Calculated properties

Calculations on a shorted capacitor of polar (Pca21) HfO2 (001) between Ir(111) electrodes (8 cation planes thick, fcc Ir strained to fit the film, abrupt single-domain model, polarization counted from cubic fluorite) with PBEsol on r2SCAN+rVV10 geometries (remark: the same calculation in r2SCAN+rVV10 missed its lab check; the electrode is strained by up to 6.4%; includes any change in the interface's bonding) yield a change in the electron barrier on polarization switching (pointing away from the electrode minus toward it) of -0.29 eV.
With PBEsol on r2SCAN+rVV10 geometries, we obtain for wurtzite Al0.67Sc0.33N(0001) grown on Pt(111) and capped with Au(111), under short-circuit conditions (8 cation planes thick, ordered alloy with zigzag chains of the rarer cation, fcc Pt and fcc Au strained to fit the film, abrupt single-domain model, at the top electrode) (remark: the same calculation in r2SCAN+rVV10 missed its lab check; includes any change in the interface's bonding) a change in the electron barrier on polarization switching (pointing away from the electrode minus toward it) of 0.75 eV.
Calculations on a shorted FeCAP made of (001)-oriented Pca21 Hf0.5Zr0.5O2 and (100)-oriented, oxygen-terminated IrO2 electrodes (8 cation planes thick, ordered alloy, rutile IrO2 strained to fit the film, abrupt single-domain model, polarization counted from cubic fluorite, with 1/2 N added for each outermost cation at its top interface, at the top electrode) with PBEsol with a finer k-mesh on r2SCAN+rVV10 geometries (remark: the same calculation in r2SCAN+rVV10 missed its lab check; an electrode reconstructed; includes any change in the interface's bonding) yield a change in the electron barrier on polarization switching (pointing away from the electrode minus toward it) of 0.20 eV.
With RPBE on r2SCAN+rVV10 geometries, we obtain for the W/o-Hf0.5Zr0.5O2/W stack in short circuit ((001)-oriented Pca2_1 film, (110)-oriented metal) (monodomain layer 8 cation planes thick, ordered cation sublattice, +1% strain along both in-plane axes, abrupt junctions, bcc W strained to be commensurate with the layer, P taken as the difference from cubic fluorite) (remark: the same calculation in r2SCAN+rVV10 missed its lab check; includes any change in the interface's bonding) a change in the electron barrier on polarization switching (pointing away from the electrode minus toward it) of -0.51 eV.